hexagonal MoTaS2Se2 [#187], +1.5% shear strain between [11-20] and [1-100] by LDA => density of states within about 0.2 eV of the Fermi energy 0.443 states/eV per atom
tetragonal Sr2MnCoO6 [#123], -2.4% biaxial strain in the (100) plane by AM05 => density of states within about 0.2 eV of the Fermi energy 0.609 states/eV per atom, spin polarization near the Fermi level 9.36 %, highest spin moment of any atom 2.207 μB